First-principles data

PET-OMat-S (machine-learned potential) run on Mg4Mn4Sn2SiGe [Imm2] finished: E_form = -0.10 eV/atom
LDA run on SrRh2P2 [P3221] finished: E_form = -1.05 eV/atom
r2SCAN run on Cr2SiMoC4 [P3m1] finished: E_form = 0.26 eV/atom
LDA run on Y3Al [Pm-3m] finished: E_form = -0.22 eV/atom